[r²SCAN+rVV10] CuCrP₂S₆ (space group P2₁/c): shear modulus = 23 GPa, Young's modulus = 57 GPa
[r2SCAN] Nb₈V₂Tc₄O₇ (space group P4/mmm): shear modulus = 122 GPa, Young's modulus = 313 GPa
[r2SCAN] CuAuO₃ (space group Cc): shear modulus = 48 GPa, Young's modulus = 126 GPa
[r²SCAN+rVV10] CaYPS (space group R3m): shear modulus = 52 GPa, Young's modulus = 125 GPa
[PBEsol] Hf₂Ti₃RhSb₃ (space group P6₃/mcm): shear modulus = 44 GPa, Young's modulus = 119 GPa
[r2SCAN] ordered Ga₀.₅Al₀.₅F₃ (space group Imma): shear modulus = 53 GPa, Young's modulus = 129 GPa
[r2SCAN] Ba₂SrC₄N₂ (space group P2₁/c): shear modulus = 25 GPa, Young's modulus = 66 GPa
[r²SCAN+U] Li2Cu6Ti3GeO12 (space group P-1): shear modulus = 50 GPa, Young's modulus = 134 GPa